Computed values

Calculations on hexagonal Ti4SiN3 [P63/mmc, hexagonal] (element: Si) with r2SCAN, harmonic yield a root-mean-square displacement of Si along one axis at 298 K by r2SCAN of 0.093 Å.